{"compound": "ferroelectric lithium tantalate", "system": "substitutional Sb impurity at the Li site, 1 in every 14 substituted", "method": "DFT (r2SCAN)", "lattice constant a [Å]": 5.212, "lattice constant c [Å]": 13.81, "mean distance from the doped site to its 6 nearest neighbours [Å]": 2.243, "change in volume per atom [%]": 3.011}
{"compound": "LaYAgZn", "space_group": "P4mm", "system": "neutral native Ag interstitial, 32-site supercell", "method": "DFT-PBEsol", "density of states within about 0.4 eV of the Fermi level [states/eV per atom]": 0.858}
{"compound": "ordered Ge0.5Si0.5O2", "space_group": "P-42_1m", "system": "neutral native O interstitial, relative to the pure elements, supercell of 24 atoms", "method": "SevenNet-0 (machine-learned potential)", "formation energy [eV]": 3.1}
{"compound": "(110)-oriented ScRu2Bi surface", "space_group": "Fm-3m", "system": "4.5-Å-thick slab", "method": "PBEsol+DMFT", "calculated band gap [eV]": 0.0}